r2SCAN predicts that CeIrCu (Imma) has a maximum local magnetic moment of 0.75 μ_B, a J_s of 0.18 T, a spin polarization ratio at the Fermi energy (absolute value) of 53 % and a magnetic energy difference ΔE = E_other − E_FM (lowest-energy other order) of 9 meV per magnetic atom.
r2SCAN predicts that erbium copper antimonide (Er2CuSb4) (P-4m2, #115) (remark: 4f moments left out) has a net magnetization of 0.00 μB per atom.
r²SCAN+rVV10 predicts that barium phosphide (Ba3P14) (P21/c, #14) has a net magnetization of 0.00 μB per atom.
r2SCAN gives ScAgZn4 intermetallic (F-43m, #216) a net magnetization of 0.00 μB per atom.